DFT results

| Crystal | Space group | Case | Functional | Result |
|---|---|---|---|---|
| InAl2As3 | Cc | Mg on Al's site, site 4a at 0.0 0.25 0.5 | r2SCAN+rVV10 with HSE06 band edges | charge-state transition level (-/0) referenced to the VBM 0.04 eV; charge-state transition level (-/0) under the CBM 1.99 eV |
| PtP2S6 | C2 | As-on-S substitution (As_S), 4c lattice site at (0.24, 0.16, 0.24) in reduced coordinates | HSE | charge-state transition level (0/+) referenced to the VBM 0.47 eV; charge-state transition level (0/+) under the CBM 1.44 eV |
| Li5La5Si4N12 | P-4b2 | Al-on-Si substitution (Al_Si) | HSE | charge-state transition level (-/0) referenced to the VBM 0.66 eV; charge-state transition level (-/0) under the CBM 2.88 eV |
| Sn2TeS3 | C2/m | Sn vacancy (V_Sn), most favourable growth environment for this defect, position 4i, (x, y, z) = (0.25, 0, 0.5) | r2SCAN+rVV10 with HSE06 band edges | formation energy for E_F in the middle of the band gap 1.55 eV |